RPBE//rev-vdW-DF2 predicts that the reaction NiCp(NO)* → Ni(cyclo[CCHCHCHCH])(NO)* + H* on Ni/Si-terminated NiSi(111) precovered with 5.2 CH3 per nm² (1.16 nm² cell) (remark: the barrier may be too high, as the path starts above the reactants' lowest state; the layer rearranges into a higher form than its reference, and a lower one may exist) has an Ea,app (from the gas-phase reactant) of 3.23 eV and a ΔΔE_TS (covered − clean, each vs. gas phase) of 2.63 eV. RPBE//rev-vdW-DF2 gives HCOOH* → CHOH* + O* on Rh(111) precovered with 1.3 hfac nm⁻² (1.57 nm² cell, hfac: hexafluoroacetylacetonate) (remark: the barrier may be too high, as the path starts above the reactants' lowest state; any barrier to entering the layer is left out) an Ea,app (from the gas-phase reactant) of 1.22 eV.